Y4Sb3Te (Cmmm) / r2SCAN / density: 5.912 g/cm³ / mean distance to the nearest neighbour: 3.078 Å / lattice constant a: 8.769 Å / lattice constant b: 12.40 Å / lattice constant c: 4.385 Å / mean distance from Y to its 6 nearest neighbours: 3.100 Å
monoclinic Cd2Zn4S2TeSe3 (Cm, no. 8) / HSE06 / density: 5.099 g/cm³ / mean distance to the nearest neighbour: 2.448 Å / lattice constant a: 21.42 Å / lattice constant b: 4.128 Å / lattice constant c: 7.146 Å / β of the conventional cell: 109.5 °